First-principles data

We ran RPBE + transition-state theory with r²SCAN vibrations on the Nb vacancy on Nb/Si-terminated C40 NbSi2(11-20) (ideal cut, lowest-energy termination) (remark: the same calculation in r2SCAN missed its lab check on pure metals' adatoms; a lower path may exist; may not be converged with the cell's size; this ideal face wouldn't be stable in equilibrium) and found that its log10 of the defect diffusion coefficient in cm²/s at 300 °C perpendicular to [001] is -18.3, its log10 of the surface diffusion coefficient for mass transport times layer thickness, δD_s in cm³/s, at 100 °C across [001] for the stoichiometric crystal is -39.4, its log10 of the surface diffusion coefficient for mass transport times layer thickness, δD_s in cm³/s, at 300 °C across [001] for the stoichiometric crystal is -28.1 and its log10 of the surface diffusion coefficient for mass transport times layer thickness, δD_s in cm³/s, at 400 °C across [001] for the stoichiometric crystal is -25.0.